First-principles data

Formula, Symmetry, System, Theory, Remark, Quadrupole coupling eQVzz/h of ⁹¹Zr [MHz]
monoclinic ZrO₂, #14, "pair made of H in an interstitial position and F in an interstitial position, charge -1, spin 1/2, about C1 symmetry, nucleus: Zr with 7 O at 2.05 to 2.28 Å, 5.74 Å from the atom with the most spin", r2SCAN on HSE06 geometries, not checked against measurements; this charge is never the stable one, -22.7